Calculated properties

Task: estimate the WC result for a nanosheet of Hf₄SeS₃Te₄ (remark: doubtful: it includes the strain energy of another functional's geometry).
Answer: mixing energy relative to isostructural HfSeTe and HfSTe sheets -0.281 meV/atom

Q: What does GGA-PBE give for a nanosheet of Hf₄Se₃STe₄ (remark: doubtful: the cell and its end members may not have kept one structure)?
A: The mixing energy relative to isostructural HfSeTe and HfSTe sheets is -1.133 meV/atom.